{"formula": "IrMnSrO6", "sg": "P312, trigonal", "xc": "r²SCAN + spin-orbit coupling", "Mn orbital moment for magnetization along the c axis [μ_B]": -0.021, "Ir orbital moment for magnetization along the c axis [μ_B]": -0.035, "O orbital moment for magnetization along the c axis [μ_B]": 0.016, "Ir orbital moment for magnetization along [1 −1 0] [μ_B]": -0.009, "O orbital moment for magnetization along [1 −1 0] [μ_B]": 0.010}
{"formula": "AgPd2Cr", "sg": "P4/mmm, tetragonal", "xc": "r²SCAN + spin-orbit coupling", "Cr orbital moment for magnetization along the c axis [μ_B]": 0.000, "orbital moment per Cr atom (M ∥ a) [μ_B]": 0.003}
{"formula": "AgPd4V", "sg": "Pmmm, orthorhombic", "xc": "r²SCAN + spin-orbit coupling", "V orbital moment for magnetization along the c axis [μ_B]": 0.003, "orbital moment per V atom (M ∥ a) [μ_B]": 0.030}
{"formula": "chromium nitride (CrN)", "sg": "P-6m2, hexagonal", "xc": "r²SCAN + spin-orbit coupling", "Cr orbital moment for magnetization along the c axis [μ_B]": -0.012}
{"formula": "Mn2LaSi2", "sg": "I4/mmm, tetragonal", "xc": "r²SCAN + spin-orbit coupling", "Mn orbital moment for magnetization along the c axis [μ_B]": 0.007, "orbital moment per Mn atom (M ∥ a) [μ_B]": 0.010}
{"formula": "Mn2YC2", "sg": "Fddd, orthorhombic", "xc": "r²SCAN + spin-orbit coupling", "orbital moment μL of Mn for b-axis magnetisation [μ_B]": 0.004, "Mn orbital moment for magnetization along the c axis [μ_B]": 0.006}
{"formula": "NiMnScP2", "sg": "I-4m2, tetragonal", "xc": "r²SCAN + spin-orbit coupling", "Mn orbital moment for magnetization along the c axis [μ_B]": 0.010, "orbital moment per Mn atom (M ∥ a) [μ_B]": 0.011}
{"formula": "Fe2Zr2Ge2C", "sg": "C2/m, monoclinic", "xc": "r²SCAN + spin-orbit coupling", "mL(Fe) with the spin axis along [1 0 0.27] [μ_B]": 0.063}
{"formula": "PtNi3", "sg": "I4/mmm, tetragonal", "xc": "r²SCAN + spin-orbit coupling", "Pt orbital moment for magnetization along the c axis [μ_B]": 0.109, "Pt orbital moment for magnetization along [110] [μ_B]": 0.112}
{"formula": "PtNiCuS4", "sg": "Imma, orthorhombic", "xc": "r²SCAN + spin-orbit coupling", "orbital moment μL of Cu for b-axis magnetisation [μ_B]": 0.004, "orbital moment μL of Ni for b-axis magnetisation [μ_B]": 0.053}
{"formula": "Al2Co9Ta", "sg": "P4/mmm, tetragonal", "xc": "r²SCAN + spin-orbit coupling", "Ta orbital moment for magnetization along the c axis [μ_B]": 0.022, "orbital moment per Ta atom (M ∥ a) [μ_B]": 0.028}
{"formula": "V5Cr4Mn", "sg": "P4/mmm", "xc": "r²SCAN + spin-orbit coupling", "Mn orbital moment for magnetization along the c axis [μ_B]": 0.011, "orbital moment per Mn atom (M ∥ a) [μ_B]": 0.011}
{"formula": "V6Cr5Ru", "sg": "Immm", "xc": "r²SCAN + spin-orbit coupling", "orbital moment μL of Ru for b-axis magnetisation [μ_B]": 0.019, "Ru orbital moment for magnetization along the c axis [μ_B]": 0.019}
{"formula": "Pt8Ni", "sg": "I4/mmm, tetragonal", "xc": "r²SCAN + spin-orbit coupling", "Ni orbital moment for magnetization along the c axis [μ_B]": 0.008, "Ni orbital moment for magnetization along [110] [μ_B]": 0.010}
{"formula": "Ir2Co3", "sg": "C2/m, monoclinic", "xc": "r²SCAN + spin-orbit coupling", "Ir orbital moment for magnetization along [1 0 −1] [μ_B]": 0.061, "orbital moment μL of Ir for b-axis magnetisation [μ_B]": 0.075}
{"formula": "Fe4Rh", "sg": "I4/m", "xc": "r²SCAN + spin-orbit coupling", "Fe orbital moment for magnetization along the c axis [μ_B]": 0.057, "Rh orbital moment for magnetization along the c axis [μ_B]": 0.060, "orbital moment per Fe atom (M ∥ a) [μ_B]": 0.055, "orbital moment per Rh atom (M ∥ a) [μ_B]": 0.057}
{"formula": "V2Ni3Ru", "sg": "Cmmm", "xc": "r²SCAN + spin-orbit coupling", "orbital moment μL of Ru for b-axis magnetisation [μ_B]": 0.013, "Ru orbital moment for magnetization along the c axis [μ_B]": 0.011}
{"formula": "MnMo3", "sg": "Cmmm, orthorhombic", "xc": "r²SCAN + spin-orbit coupling", "Mn orbital moment for magnetization along the c axis [μ_B]": 0.006, "orbital moment per Mn atom (M ∥ a) [μ_B]": 0.012}
{"formula": "InCrZr2", "sg": "P4/mmm, tetragonal", "xc": "r²SCAN + spin-orbit coupling", "Zr orbital moment for magnetization along the c axis [μ_B]": -0.011, "Cr orbital moment for magnetization along the c axis [μ_B]": -0.016, "orbital moment per Zr atom (M ∥ a) [μ_B]": -0.014, "orbital moment per Cr atom (M ∥ a) [μ_B]": -0.013}
{"formula": "FeCrV2", "sg": "P4/mmm, tetragonal", "xc": "r²SCAN + spin-orbit coupling", "Cr orbital moment for magnetization along the c axis [μ_B]": -0.005, "Fe orbital moment for magnetization along the c axis [μ_B]": 0.041, "orbital moment per Cr atom (M ∥ a) [μ_B]": -0.004, "orbital moment per Fe atom (M ∥ a) [μ_B]": 0.040}
{"formula": "Pt2Pd9Ni", "sg": "P4/mmm, tetragonal", "xc": "r²SCAN + spin-orbit coupling", "Pt orbital moment for magnetization along the c axis [μ_B]": 0.150, "orbital moment per Pt atom (M ∥ a) [μ_B]": 0.182}